First-principles data

[DFT (r2SCAN)] VFe4Ge (C2/m, #12): electric field gradient (EFG) Vzz at vanadium nuclei = 2.90 ×10²¹ V/m², asymmetry parameter of the electric field gradient at V = 0.04, magnitude of CQ(V) = 3.65 MHz, highest ν_NQR(V) = 0.782 MHz, electric field gradient (EFG) Vzz at germanium nuclei = 4.91 ×10²¹ V/m², asymmetry parameter of the electric field gradient at Ge = 0.40
[r2SCAN+rVV10] 1T'-tungsten ditelluride (P21/m, #11): average net Bader charge per W atom = 0.68 e, average net Bader charge per Te atom = -0.34 e
[hybrid DFT (HSE06)] AgBSe2 (Cc, #9): theoretical band gap Eg = 1.93 eV
[DFT (r2SCAN)] Co5Ni4Pt4 (I4/m, #87): Co 3d electron count per atom (filled states) = 7.7, Co 3d-band center vs. EF (occupied states) = -2.85 eV, Ni 3d electron count per atom (filled states) = 8.8, Ni 3d-band center vs. EF (occupied states) = -2.16 eV, Pt 5d electron count per atom (filled states) = 9.0, Pt 5d-band center vs. EF (occupied states) = -3.92 eV
[r2SCAN+rVV10] C12H12CrO6 (R3): me* = 10.00 m₀
[DFT (r2SCAN)] LiAuF2 (R-3m, #166): formation enthalpy = -1.99 eV/atom
[r2SCAN+rVV10] FrMg4Sb3 (P4/mmm): electric field gradient (EFG) Vzz at francium nuclei = -2.94 ×10²¹ V/m², asymmetry parameter of the electric field gradient at Fr = 0.00, electric field gradient (EFG) Vzz at magnesium nuclei = -1.67 ×10²¹ V/m², asymmetry parameter of the electric field gradient at Mg = 0.32, magnitude of CQ(Mg) = 8.02 MHz, highest ν_NQR(Mg) = 2.36 MHz
[hybrid DFT (HSE06)] Cu2ZnSnS4 (Pmn21): theoretical band gap Eg = 1.22 eV
[DFT (r2SCAN)] Au8ZnSn2 (C2/m, #12): reflectivity for light of wavelength 450 nm = 65 %, reflectivity for light of wavelength 550 nm = 73 %, reflectivity for light of wavelength 633 nm = 77 %, reflectivity for light of wavelength 650 nm = 78 %
[r2SCAN+rVV10] NaAgSnI4 (Imma, #74): shortest Ag–I bond length = 2.79 Å, shortest Na–I bond length = 3.13 Å, shortest Sn–I bond length = 3.16 Å
[r2SCAN+rVV10] rubidium tetrachloroaurate (RbAuCl4) (C2/c, #15): bandgap pressure coefficient αP = -86.1 meV/GPa, theoretical volume deformation potential of the band gap aV = 1.32 eV, theoretical change in the smallest direct energy gap per unit volumetric strain = 1.22 eV, hydrostatic bulk modulus = 15.3 GPa
[DFT (r2SCAN)] LaAu (Pnma, #62): formation enthalpy = -0.90 eV/atom
[hybrid DFT (HSE06)] NH4CoPO4·H2O (Pnma, #62): theoretical band gap Eg = 4.64 eV
[DFT (r2SCAN)] La3Cu2B2N3 (I4/mmm, #139): bulk modulus B = 137 GPa
[hybrid DFT (HSE06)] Rb2CaHf3O8 (R3m): theoretical Eg^dir = 5.49 eV, theoretical band gap with SOC = 5.44 eV, theoretical smallest direct gap including spin–orbit coupling (SOC) = 5.44 eV
[r2SCAN+rVV10] Rb2Np2SnSe6 (C2/m, #12): me* (DOS) = 16 m₀, conduction-band effective DOS at 300 K = 1.5e+21 cm⁻³, energy separation to the next conduction band of the same spin = 0.04 eV, mh = 6.4 m₀, DOS effective mass m*_DOS (holes) = 8.0 m₀, valence band effective density of states Nv at 300 K = 5.7e+20 cm⁻³
[DFT (r2SCAN)] La8Ag2Sn (C2/m, #12): volume-specific absorption cross-section σ_abs/V of a small sphere in H₂O (400–700 nm) = 20 μm²/μm³, volume-specific absorption cross-section σ_abs/V of a small sphere in H₂O (700–1350 nm) = 3.9 μm²/μm³
[DFT (r2SCAN)] BaSi(PO4)2 (C2/m): me* (DOS) = 0.53 m₀, conduction-band effective DOS at 300 K = 9.8e+18 cm⁻³, energy separation between the two lowest conduction bands = 1.21 eV, mh = 2.3 m₀, DOS effective mass m*_DOS (holes) = 4.0 m₀, valence band effective density of states Nv at 300 K = 2e+20 cm⁻³
[r2SCAN+U] CaLaCrSnO6 (Pc, #7): magnetic Curie temperature = 9.3 K, magnetic transition temperature from mean-field theory (MFT) = 12 K, θCW = 12 K, width of the magnon spectrum = 3.3 meV, spin-wave stiffness = 9.9 meV Å², exchange stiffness constant Aex = 0.10 pJ/m
[DFT (r2SCAN)] Mg4Cu3Au (P4/mmm, #123): average atomic basin volume of magnesium from Bader analysis = 5.8 Å^3, average atomic basin volume of copper from Bader analysis = 23.8 Å^3, average atomic basin volume of gold from Bader analysis = 31.8 Å^3
[DFT (r2SCAN)] LiSr2InGe2 (Pnma, #62): shear modulus G = 34.2 GPa, modulus of elasticity in tension = 80.8 GPa, Poisson's ratio = 0.18, density = 4.85 g cm⁻³, hydrostatic bulk modulus = 42.0 GPa, universal anisotropy index A^U = 0.16
[DFT (r2SCAN)] LiBiBO3 (P-1, #2): theoretical smallest direct gap including spin–orbit coupling (SOC) = 1.15 eV
[DFT (r2SCAN)] Pt7AlSi2 (I4/mmm, #139): reflectivity for light of wavelength 450 nm = 58 %, reflectivity for light of wavelength 550 nm = 60 %, reflectivity for light of wavelength 633 nm = 58 %, reflectivity for light of wavelength 650 nm = 58 %
[hybrid DFT (HSE06)] Ba7BiTe5 (Cmcm, #63): theoretical band gap Eg = 0.00 eV